First-principles data

We ran LDA on orthorhombic O5TiW (space group Pmn21) (under biaxial strain of +0.5% in the (001) plane) and found that its calculated band gap is 1.1 eV.
We ran LAK on cubic potassium trichlorocuprate(II) (space group Pm-3m) and found that its density of states within about 0.2 eV of the Fermi level is 0.308 states/eV per atom.
We ran PET-OMat-S (machine-learned potential) on hexagonal AgInNi (space group P63/mmc) and found that its energy of formation is 0.1 eV/atom.
We ran SevenNet-0+D3(BJ) (machine-learned potential) on monoclinic ordered CuIn0.5Al0.5O2 (space group P2/m) and found that its volume is 12 Å³/atom.
When monoclinic ordered Hf0.25Zr0.75Si (space group Pm) is calculated with PBEsol, the density is 6.832 g/cm³, the mean distance to the nearest neighbour is 2.584 Å, the lattice constant a is 5.260 Å, the lattice constant b is 3.770 Å, the lattice constant c is 6.918 Å and the β of the conventional cell is 90.10 °.
We ran r2SCAN on hexagonal MoPb2 (space group P6222) and found that its energy of formation is 0.7 eV/atom.
When HfZrO4 (space group P21/c) is calculated with r2SCAN, the calculated smallest direct gap is 4.214 eV.
When cubic barium titanium oxide (under biaxial strain of -3% in the (111) plane) is calculated with rigid-ion Morse (force field), the energy relative to the unstrained cell is 29.59 meV/atom and the mean in-plane stress, positive in tension is -13.04 GPa.
When monoclinic ordered ZnTe0.75S0.25 (space group Cm) is calculated with r2SCAN, the mean distance from the Zn site to its 4 nearest neighbours is 2.576 Å.
When Li2BiAsF12 (space group P-1) (+0.5% uniaxial strain along [001]) is calculated with PBE, the volume is 14 Å³/atom.
We ran PBE on CsAu3Se2 (space group P-3m1) and found that its energy of formation is -0.5 eV/atom.
We ran r2SCAN on Al3As2Sb (space group I-4m2) (+2% biaxial strain in the (001) plane, other dimensions held) (remark: without LO-TO splitting) and found that its top optical phonon is 358 cm-1.